When a 2D form of SnO (-0.5% in-plane biaxial strain) is calculated with LDA, the nearest-neighbor distance averaged over all atoms is 2.120 Å, the thickness t measured between outermost atomic centres is 2.699 Å, the distance from oxygen to the closest atom in its first coordination shell is 2.120 Å and the longest O–neighbour distance in the first coordination sphere is 2.159 Å. When Pb2Si2CGe3 in Cmm2 is calculated with r2SCAN+rVV10, the average DOS within approximately ±0.4 eV of the Fermi level is 0.068 states/eV per atom.